formula; symmetry; theory; remark; mixing enthalpy with respect to Fm-3m LaP and Fm-3m LaSb [meV atom⁻¹]
La2SbP; P4/mmm, tetragonal; WC; doubtful: it includes the strain energy of another functional's geometry; 91.03
La4Sb3P; Pm-3m, cubic; WC; doubtful: it includes the strain energy of another functional's geometry; 63.80